transition-state theory on rev-vdW-DF2//r²SCAN+rVV10 predicts that the reaction Hf(OiPr)4 → Hf(OiPr)3* + OiPr* (Hf(OiPr)4 = tetraisopropoxohafnium) on a-HfO2 with a surface OH coverage of 6.7 per nm² (at a gas pressure of 10 Pa, in a 2.39 nm² simulation cell) (remark: this method missed its lab check on sticking probabilities; one patch of a glass that a learned potential made; other bonds change too; the product can fall back, so it assumes a further step that takes 1 s; the saddle may be that of another motion; with estimated vibrations) has a lg(r_net / s⁻¹) per site, competing pathways excluded, T = 150 °C of -7.4, a lg(r_net / s⁻¹) per site, competing pathways excluded, T = 250 °C of -6.1, a lg(r_net / s⁻¹) per site, competing pathways excluded, T = 350 °C of -5.2 and a lg(r_net / s⁻¹) per site, competing pathways excluded, T = 450 °C of -4.8.